DFT results

According to r2SCAN+rVV10, Fm-3m CoSi2(111) on I4/mmm Pt2Si(112) has a W_sep of 2.88 J m-2, a smallest cross-interface atomic separation of 2.30 Å and a ΔΦ (CoSi₂ relative to Pt₂Si) of -0.156 eV.

At the DFT (r2SCAN) level, Fe₅Co₄Al (space group P4/mmm, #123) shows an epitaxial strain on GaAs(001) (best simple symmetry-preserving lattice match) of 0.2 %.

At the DFT (r2SCAN) level, ZrSi₂N₄ (space group P-3m1, #164) shows a total magnetic moment per atom of 0.00 μ_B/atom.

At the r2SCAN+rVV10 level, cubic Ti₃AlN(110)/cubic Gd₂Sn₂O₇(110) (remark: this method failed a lab check: work of separation) shows a W_sep of 3.73 J m-2.